DFT results

tetragonal SeSiTh (I4/mmm, no. 139)
functional: r2SCAN
E_f: -1.35 eV atom⁻¹

tetragonal F2MgO2Sr2 (I4/mmm, no. 139)
functional: r2SCAN
dn_avg/dP: 1.05 10⁻³ per GPa
maximum stress-optic constant C: 2.75 per TPa
maximum acousto-optic figure of merit M_2 for longitudinal waves: 0.31 10⁻¹⁵ s³/kg
largest Brillouin scattering figure of merit n⁷p²/ρv: 24.2 10⁻⁹ m² s/kg